Computed values

NiSi (space group Pnma), boron trapped by the nickel vacancy, B with 4 Si and 1 Ni neighbors
functional: DFT-r2SCAN
remark: not checked against measurements
binding energy of interstitial B to the vacancy (positive if they attract, without zero-point energy): 1.19 eV
binding energy of interstitial B to the vacancy (positive if they attract, with zero-point energy): 1.18 eV

the gas-phase dissociative ionization e⁻ + CoCl2(SMe2) → CoCl2⁺ + Me2S + 2 e⁻
functional: ωB97M-V//ωB97X-D3(BJ)
remark: not checked against measurements
thermochemical threshold energy at 0 K: 11.79 eV

the reaction C2H4* + O* → CH2CH* + OH* on Pt(111)
functional: RPBE//rev-vdW-DF2
activation barrier from the separately adsorbed reactants: 1.48 eV

ligand redistribution GaF3(g) + AlCl3(g) → GaClF2(g) + AlCl2F(g)
functional: PBE0-D3(BJ)//ωB97X-D3(BJ)
remark: not checked against measurements
reaction enthalpy at 298 K: -56.6 kJ/mol

the first transition state in the aqueous oxidation of the Si-H bond of SiHF2-H by H2O2, 3 further explicit waters, etchant at 1 mol/L, multistep oxidation; at this point: Si-O forms and H transfer
functional: B3LYP-D4/C-PCM
Si-H distance (bond to the leaving group): 1.476 Å
magnitude of the imaginary frequency: 373 cm-1
Si-O distance (forming bond): 1.980 Å
angle between the forming bond and the bond to the leaving group: 87 degrees

dissociation of SnFBr$_{3}$⁻ into SnFBr$_{2}$ and Br⁻ in the gas phase
functional: ωB97M-V//ωB97X-D3(BJ)
remark: not checked against measurements
dissociation energy at 0 K: 2.30 eV

amorphous In-Ga-Zn oxide (In:Ga:Zn = 1:2:1), Ga atom (bonded to 4 O; 3.34 Å from the defect) at interstitial H (charge -1; as a hydroxyl; nearest metals Ga at 2.4 Å, In at 2.5 Å, Ga at 3.0 Å, In at 3.3 Å and Ga at 3.3 Å)
functional: DFT-r2SCAN
remark: not checked against measurements; a learned potential made the glass; metals trap two of the electrons, and in HSE06 such forms are almost never as stable as charge +1; includes a lasting rearrangement of the glass; without the cell's charged background, about 0.2 eV higher per unit of positive charge; with the core hole its sign may differ
initial-state Ga 1s binding-energy shift (relative to its element's mean in the defect-free film): 0.35 eV
initial-state Ga 1s binding-energy shift (relative to the same atom without the defect): 0.07 eV

removal of one neutral NH$_{2}$ fragment from the free Sn(NH$_{2}$)$_{4}$⁻ ion to leave Sn(NH$_{2}$)$_{3}$⁻
functional: ωB97M-V//ωB97X-D3(BJ)
remark: not checked against measurements
dissociation energy at 0 K: 1.16 eV